C11H12FIN4O3 [P1]
functional: r2SCAN+rVV10
main component Vzz of the EFG tensor at I: 117 ×10²¹ V/m²
EFG asymmetry parameter η at the I site: 0.09
I quadrupolar coupling magnitude: 1948 MHz
position of the highest-frequency peak in the iodine NQR spectrum: 583 MHz
main component Vzz of the EFG tensor at F: 27.6 ×10²¹ V/m²
EFG asymmetry parameter η at the F site: 0.04